First-principles data

## Au14ZnIn [P4/mmm]
r2SCAN results
bare conduction-electron plasma energy E_p: 7.51 eV
lowest of the three principal unscreened plasma energies: 7.35 eV
−ε_1/ε_2 at 633 nm: 3.8
solar absorptivity of the opaque material: 20 %
daylight transmittance of a 10 nm film: 56 %
energy width ΔE of the hyperbolic window: 0.00 eV

## TcCl4 [Pbca]
r2SCAN+rVV10 results
ΔE to next VB (same spin): 0.00 eV

## CeEuCu4Si4 [#123]
r2SCAN results
number of electrons in occupied 4f states per Eu atom: 6.7
E_F-referenced center of mass of the occupied Eu 4f partial DOS: -0.35 eV
number of electrons in occupied 3d states per Cu atom: 9.7
E_F-referenced center of mass of the occupied Cu 3d partial DOS: -3.66 eV
number of electrons in occupied 3p states per Si atom: 3.1
E_F-referenced center of mass of the occupied Si 3p partial DOS: -3.27 eV

## Cs2Ag2USe4 [C2/m]
r2SCAN+rVV10 results
b-axis hole effective mass: 0.76 m₀
effective mass of holes in a direction inclined at 25° to [101]: 48 m₀

## Cs6Au2H3Cl [#12]
HSE06 results
calculated E_g (direct): 1.84 eV
calculated band gap with SOC: 1.69 eV
calculated min. direct gap (incl. SOC): 1.85 eV

## Na2NbSe3 [#2]
r2SCAN results
electron band mass: 2.00 m₀

## sodium rhodizonate (NaC3O3)
r2SCAN results
single-crystal elastic constant C44: 1.7 GPa
single-crystal elastic constant C55: 15.1 GPa
single-crystal elastic constant C66: 7.1 GPa

## In3Ga4Sn2 [#2]
r2SCAN results
number of electrons in occupied 5s states per In atom: 1.3
E_F-referenced center of mass of the occupied In 5s partial DOS: -4.66 eV
number of electrons in occupied 5p states per In atom: 1.7
E_F-referenced center of mass of the occupied In 5p partial DOS: -3.59 eV
number of electrons in occupied 4s states per Ga atom: 1.2
E_F-referenced center of mass of the occupied Ga 4s partial DOS: -5.93 eV